Computed values

r2SCAN+U predicts that LaNiInRuO6 (P-1) has a highest magnetic moment on any atom of 1.68 Bohr magnetons, a magnetic polarization J of 0.00 T and an energy of the lowest non-ferromagnetic order relative to the ferromagnetic state of -12.1 meV per magnetic atom.
DFT-r2SCAN gives CaMn3Si2 (P6/mmm) a highest magnetic moment on any atom of 3.14 Bohr magnetons, a magnetic polarization J of 0.00 T, a spin polarization ratio at the Fermi energy (absolute value) of 0.00 % and an energy of the lowest non-ferromagnetic order relative to the ferromagnetic state of -103 meV per magnetic atom.
DFT-r2SCAN predicts that Mo12Fe12C5 (F-43m, #216) has a highest magnetic moment on any atom of 2.81 Bohr magnetons, a magnetic polarization J of 1.01 T, a spin polarization ratio at the Fermi energy (absolute value) of 10 % and an energy of the lowest non-ferromagnetic order relative to the ferromagnetic state of 15 meV per magnetic atom.
DFT-r2SCAN predicts that V6ZnSn (P4/mmm, #123) has a highest magnetic moment on any atom of 1.52 Bohr magnetons, a spin polarization ratio at the Fermi energy (absolute value) of 0.00 % and an energy of the lowest non-ferromagnetic order relative to the ferromagnetic state of -69 meV per magnetic atom.
r2SCAN+U gives Pt2CrTiO6 (Cmmm, #65) (remark: the magnetic order is undecided) a highest magnetic moment on any atom of 2.40 Bohr magnetons, a magnetic polarization J of 0.24 T, a spin polarization ratio at the Fermi energy (absolute value) of 85 % and an energy of the lowest non-ferromagnetic order relative to the ferromagnetic state of 4 meV per magnetic atom.
r2SCAN+rVV10 gives V2SiSe5 (P1, #1) a highest magnetic moment on any atom of 1.96 Bohr magnetons, a magnetic polarization J of 0.16 T, a spin polarization ratio at the Fermi energy (absolute value) of 82 % and an energy of the lowest non-ferromagnetic order relative to the ferromagnetic state of -6 meV per magnetic atom.
r2SCAN+U gives Lu2NiO3(O2) (C2/m, #12) a highest magnetic moment on any atom of 1.65 Bohr magnetons, a magnetic polarization J of 0.00 T and an energy of the lowest non-ferromagnetic order relative to the ferromagnetic state of -25 meV per magnetic atom.
r2SCAN+rVV10 gives RuSF2 (P21/m) (remark: the magnetic order is undecided) a highest magnetic moment on any atom of 0.40 Bohr magnetons, a magnetic polarization J of 0.10 T, a spin polarization ratio at the Fermi energy (absolute value) of 69 % and an energy of the lowest non-ferromagnetic order relative to the ferromagnetic state of 1 meV per magnetic atom.
r2SCAN+U predicts that SrFe2SiO5 (P21/c, #14) has a highest magnetic moment on any atom of 3.33 Bohr magnetons, a magnetic polarization J of 0.00 T and an energy of the lowest non-ferromagnetic order relative to the ferromagnetic state of -44 meV per magnetic atom.
DFT-r2SCAN predicts that MgHfAl (P-6, #174) (remark: the magnetic order is undecided) has a highest magnetic moment on any atom of 0.07 Bohr magnetons, a magnetic polarization J of 0.00 T, a spin polarization ratio at the Fermi energy (absolute value) of 0.00 % and an energy of the lowest non-ferromagnetic order relative to the ferromagnetic state of 1 meV per magnetic atom.
DFT-r2SCAN predicts that MnPd7Be8 (Pm-3m, #221) has a highest magnetic moment on any atom of 3.41 Bohr magnetons, a magnetic polarization J of 0.00 T, a spin polarization ratio at the Fermi energy (absolute value) of 0.00 % and an energy of the lowest non-ferromagnetic order relative to the ferromagnetic state of -196 meV per magnetic atom.
DFT-r2SCAN predicts that LaV2Cu2 (P-3m1) (remark: the magnetic order is undecided) has a highest magnetic moment on any atom of 1.24 Bohr magnetons, a magnetic polarization J of 0.05 T and a spin polarization ratio at the Fermi energy (absolute value) of 1 %.